Simulation summary

With MACE-MPA-0 (machine-learned potential), we obtain for SiSn (Fm-3m, no. 225) an energy difference ΔE with respect to the P3m1 phase of 179.9 meV atom⁻¹.